formula  system  functional  remark  Bader effective charge of nickel in the ground state [e]  QTAIM charge of Ni in the presence of the core hole, including the hole's charge [e]
clean NiSi(010) (Pnma setting, b the shortest axis)  surface Ni atom (bonded to 5 Si, and to Al of the adsorbate; 0.1 Å below the adsorbate-free surface's top heavy atom) beside reacted AlMe2Cl (split into CH3AlCl (on Ni and Si) and CH3 (on Si)), adsorbed at an areal density of 0.89/nm²  r2SCAN on r2SCAN+rVV10 geometries  the thin slab distorts; the surface is metastable, as it has a lower form; other products may be lower  -0.70  -0.30
NiAl(110) (clean surface)  surface Ni atom (bonded to 6 Al and 3 Ni, and to P of the adsorbate; 0.2 Å below the adsorbate-free surface's top heavy atom; one of 2 alike) beside reacted PCl3 (split into P (on Al and Ni) and 3 × Cl (on Al and Ni)), adsorbed at an areal density of 1.08/nm²  r2SCAN on r2SCAN+rVV10 geometries  other products may be lower  -1.56  -0.83